{"compound": "Hf3Zr2S3Se7", "space_group": "P3m1, No. 156", "system": "neutral Zr vacancy defect (Vac(Zr)) (site 1 of 2), 45-atom cell, μ_i = μ_i(pure element)", "method": "PET-OMat-S (machine-learned potential)", "remark": "doubtful: it includes the strain energy of another functional's geometry", "defect formation enthalpy ΔH_f [eV]": 7.1}